DFT results

Compound & Symmetry & Case & Method & Remark & Result \\
\hline
orthorhombic ZrPdSi & Pnma & Zn-on-Si substitution (Zn_Si), doped with 12.5% zinc & HSE & - & theoretical E_gap (HOMO-LUMO) 0.000 eV \\
orthorhombic ordered GaP₀.₆As₀.₄ & Imm2 & neutral P-site vacancy (V_P) (site 2 of 2), 50-atom host supercell & AK13 & - & theoretical E_gap (HOMO-LUMO) 0.764 eV \\
tetragonal K₅AuO₂Te & P4/mmm & Pt-on-Au substitution (Pt_Au), sublattice concentration 1/4 & HSE & - & theoretical E_gap (HOMO-LUMO) 1.808 eV; total spin moment per cell 1 μ_B; highest spin moment of any atom 0.581 μ_B \\
trigonal Sn₂As₂Se₅ & P3̄m1 & Br-on-Se substitution (Br_Se) (next to 3 As), sublattice concentration 1/20 & HSE & - & theoretical E_gap (HOMO-LUMO) 0.000 eV \\
tetragonal ordered Hf₀.₅Ti₀.₅Zn & P4/mmm & neutral Ti antisite on the Zn site (Ti_Zn), 32-atom host supercell & GGA-PBEsol & doubtful: the moment doesn't fit the electron count, so bands are partly filled on this k-mesh & theoretical E_gap (HOMO-LUMO) 0.000 eV \\
Co3Se4O10Cl2 & C2/m & Li substituting for Co (site 1 of 2), 1 in 6 & GGA-PBEsol & - & theoretical E_gap (HOMO-LUMO) 0.000 eV \\
orthorhombic In₃AlAsSb₃ & Pmm2 & Cd-on-Al substitution (Cd_Al), sublattice concentration 1/4 & MS0 & - & theoretical E_gap (HOMO-LUMO) 0.000 eV \\
SrZnSbF & P4/nmm & neutral Zn-on-Sb antisite, 32-atom cell & HSE & - & theoretical E_gap (HOMO-LUMO) 0.000 eV \\
TiSn₄S₅Se₅ & - & free-standing 2D crystal & DFT-LDA & - & theoretical E_gap (HOMO-LUMO) 0.153 eV \\
ZnGa2SnO6 & P-3m1 & neutral Sn-on-Ga antisite, 40-atom cell & optPBE-vdW & - & theoretical E_gap (HOMO-LUMO) 0.000 eV \\
Ga5AlAs3Sb3 & P3m1 & - & HSE & - & theoretical E_gap (HOMO-LUMO) 0.145 eV \\
tetragonal ordered Ge₀.₁₂₅Si₀.₈₇₅ & P4̄m2 & Co-on-Si substitution (Co_Si) (site 3 of 4), sublattice concentration 1/28 & r²SCAN & - & theoretical E_gap (HOMO-LUMO) 0.000 eV \\
monoclinic Mg₂CdZn₄O₇ & Cm & neutral Mg-site vacancy (V_Mg) (site 1 of 2), 28-atom host supercell & vdW-DF & - & theoretical E_gap (HOMO-LUMO) 0.000 eV \\
triclinic BaAg₂SnSe₃Te & P1 & Zn-on-Ag substitution (Zn_Ag) (site 1 of 2), sublattice concentration 1/8 & HSE & - & theoretical E_gap (HOMO-LUMO) 0.000 eV \\
anti-ReO3 Cu₃N & - & As-on-Cu substitution (As_Cu), doped with 8.33% arsenic & rMS-RPBEl & - & theoretical E_gap (HOMO-LUMO) 0.000 eV \\
corundum-type Ga₂O₃ & - & vanadium-on-Ga substitution, sublattice concentration 1/16 & HSE & - & theoretical E_gap (HOMO-LUMO) 3.020 eV; total spin moment per cell 2 μ_B; highest spin moment of any atom 1.645 μ_B \\
monoclinic NaYCoWO₆ & P2₁ & neutral Y antisite on the W site (Y_W), 40-atom host supercell & HSE & - & theoretical E_gap (HOMO-LUMO) 2.406 eV; total spin moment per cell 15 μ_B; highest spin moment of any atom 3.087 μ_B \\
B20 RuGe & - & Se-on-Ru substitution (Se_Ru), sublattice concentration 1/16 & HSE & - & theoretical E_gap (HOMO-LUMO) 0.000 eV; total spin moment per cell 2 μ_B; highest spin moment of any atom 0.331 μ_B \\
NaBe4As3 & P4/mmm & neutral Be vacancy, 64-atom cell & GGA-PBEsol & - & theoretical E_gap (HOMO-LUMO) 0.000 eV; theoretical largest energy gap near the Fermi level 0.255 eV \\
trigonal BaZrAs₂O₈ & P3̄ & Bi-on-As substitution (Bi_As), sublattice concentration 1/6 & HSE & - & theoretical E_gap (HOMO-LUMO) 3.615 eV \\
chalcopyrite CuInS2 & I-42d & P substituting for S, 1 in 16 & GGA-PBEsol & - & theoretical E_gap (HOMO-LUMO) 0.000 eV \\
cinnabar (HgS) & - & Ge-on-S substitution (Ge_S), sublattice concentration 1/12 & mTASK & - & theoretical E_gap (HOMO-LUMO) 0.895 eV \\
Cs2HfBrI5 & I4mm & neutral I-on-Hf antisite, 36-atom cell & HSE & - & theoretical E_gap (HOMO-LUMO) 1.028 eV; total spin moment per cell 1 μ_B; highest spin moment of any atom 0.283 μ_B \\
Na2CdBr4 & Cmmm & neutral Na-on-Cd antisite, 28-atom cell & DSH & - & theoretical E_gap (HOMO-LUMO) 0.000 eV; total spin moment per cell 1 μ_B; highest spin moment of any atom 0.193 μ_B \\